We ran r2SCAN+rVV10 on a gain peak (mostly the symmetric B-H stretch of BH3 bonded to Si) in the infrared difference spectrum (after less before, reacting groups only, field normal to the surface, 20 cm-1 line width) of the step B2H6(g) → BH3* + BH3(g) (at an adatom and the nearest rest atom (bare Si and bare Si)) on clean Si(111)-2×2 with adatoms (A_cell = 1.5 nm²) (remark: the product may have lower forms) and found that its harmonic normal-mode frequency is 2378 cm⁻¹.
We ran rev-vdW-DF2 on the band of the bend of CH bonded to two C and Ru (mixed with the C-C stretch of CH bonded to two C and Ru; the highest in wavenumber of 5 such; 2 modes per cell) at the reacting site after the step O-H* + RuCp2 → O-Ru(C5H5)* + CpH on alpha-cristobalite SiO₂ (101) surface carrying 4.9 × 10¹⁴ single silanols/cm² (A_cell = 1.6 nm²) (remark: such values missed their lab check in r2SCAN+rVV10; the product may have lower forms) and found that its harmonic freq. (intensity-weighted avg.) is 1377 cm⁻¹.